Computed values

Stillinger-Weber (force field) gives ZnTe in P63mc (+0.5% uniaxial strain along [0001]) an energy relative to the unstrained structure of 0.133 meV/atom and a uniaxial stress σ (positive in tension) of 0.306 GPa.
DFT-PBE predicts that rhombohedral PbSnNi3S2 in R-3m, rhombohedral (+2% biaxial strain parallel to (0001)) has a lattice parameter a of 5.638 Å, a cell parameter along the c axis of 13.71 Å, a calculated density of 7.473 g/cm3, an average nearest-neighbor distance of 2.368 Å, a shortest Pb–X distance (X in the first shell) of 2.805 Å and a longest Pb–X distance (X = first-shell neighbor) of 2.805 Å.